Compound  Space group  Functional  Remark  Result
Cu2NiO3  C2/c, #15  r2SCAN+U  -  largest atomic moment 1.63 μB; magnetisation 0.00 T
Rh3Si  Pmma, #51  r²SCAN  -  volume 13.4 Å³ per atom
Ca3Sn  Pm-3m, #221  PBEsol  -  formation energy -0.48 eV per atom
Ir4Ge3  C2/m  r²SCAN  -  formation energy -0.23 eV per atom
PdGeS3  Pmma  HSE06  -  computed band gap 1.87 eV
AlVO(BO3)  Pnma, #62  r2SCAN+U  -  density 3.98 g/cm³; energy above competing phases 67 meV/atom
wurtzite-derived BeCN2  -  HSE06  -  computed least direct gap 7.17 eV
Mo3C2P  P-6m2, #187  r²SCAN  -  density 8.17 g/cm³; energy above competing phases 107 meV/atom; cohesive energy 6.15 eV/atom; states at Fermi level 0.33 per eV per atom
Ni4Pd5Cu  P4/mmm, #123  r²SCAN  the magnetic order is undecided  net magnetic moment 0.42 μB per atom
ZrPt3Si  Cmcm, #63  r²SCAN  -  volume 15.9 Å³ per atom
CsGe  I41/acd, #142  HSE06  -  computed band gap 1.50 eV
Co2Pd3  P4132, #213  r²SCAN  -  volume 13.5 Å³ per atom
LaAu3C3  C2/m, #12  r²SCAN  -  volume 17.6 Å³ per atom
Ag(BF4)F  P4/n  r²SCAN  -  computed band gap 0.85 eV
Ca2CrSiO7·3H2O  R3, #146  r2SCAN+rVV10  -  formation energy -1.98 eV per atom
Y4CoSi2  Cm  r²SCAN  -  density 4.75 g/cm³; cohesive energy 4.92 eV/atom; states at Fermi level 0.474 per eV per atom